PBEsol on HSE06 geometries predicts that Sb(N) in 2H-AlN (charge +2, spin 1, about Cs symmetry, nucleus: N with 4 Al at 1.87 to 1.90 Å, 3.04 Å from the atom with the most spin) has a ¹⁴N Fermi contact hyperfine constant of 3.59 MHz, a ¹⁴N anisotropic hyperfine constant b (A∥ = a + 2b) of 1.74 MHz, a CQ(¹⁴N) of 0.41 MHz and a Voronoi spin population of the atom of 0.069 electrons.
PBEsol on HSE06 geometries predicts that a nearest-neighbor Be(B)–Be(B) pair in h-BN (space group P6_3/mmc) (at the measured lattice, charge 0, spin 1, about C1 symmetry, nucleus: N with 1 B at 1.42 Å and 2 Be at 1.59 to 1.60 Å, with the most spin) has a ¹⁴N Fermi contact hyperfine constant of 6.03 MHz, a ¹⁴N anisotropic hyperfine constant b (A∥ = a + 2b) of 14.0 MHz, a CQ(¹⁴N) of 4.57 MHz and a Voronoi spin population of the atom of 0.586 electrons.
PBEsol on HSE06 geometries gives In on Ga's site next to a vacancy of N in wurtzite GaN (space group P63mc) (charge 0, spin 1/2, about Cs symmetry, nucleus: N with 4 Ga at 1.93 to 1.95 Å, 1.95 Å from the atom with the most spin) a ¹⁴N Fermi contact hyperfine constant of 34.5 MHz, a ¹⁴N anisotropic hyperfine constant b (A∥ = a + 2b) of 3.43 MHz, a CQ(¹⁴N) of -0.03 MHz and a Voronoi spin population of the atom of 0.080 electrons.